First-principles data

According to RPBE//rev-vdW-DF2, the surface reaction NH3(ads) + Cl(ads) → NH2(ads) + HCl(ads) on Mo(110) bearing 8.9 preadsorbed Cl per nm² (1.12 nm² surface supercell) (remark: the barrier may be too high, as the path starts above the reactants' lowest state; the layer rearranges into a higher form than its reference, and a lower one may exist; it binds differently on the clean surface; the clean surface's value is doubtful) has a coverage-induced shift of the transition-state energy from its clean-surface value, both relative to the gas phase of 1.91 eV.
According to rev-vdW-DF2, CH3OH* dissociation to CH2OH* and H* on the PhEt-covered Ru(0001) surface (1.3 PhEt/nm²) (1.59 nm² cell, PhEt: ethylbenzene) (remark: this method missed its lab check on clean surfaces' barriers; the clean surface's cell may differ in width) has a coverage-induced shift of the transition-state energy from its clean-surface value, both relative to the gas phase of 0.24 eV.
At the RPBE//rev-vdW-DF2 level, the surface reaction RhCl(CO)2(ads) + O(ads) → RhCl(CO)(ads) + CO2(ads) on Rh(111) bearing 6.0 preadsorbed O per nm² (1.01 nm² surface supercell) (remark: the layer rearranges into a higher form than its reference, and a lower one may exist; the barrier may be too low, as DFT didn't follow the whole path; the clean surface's value is doubtful) shows a coverage-induced shift of the transition-state energy from its clean-surface value, both relative to the gas phase of 1.49 eV.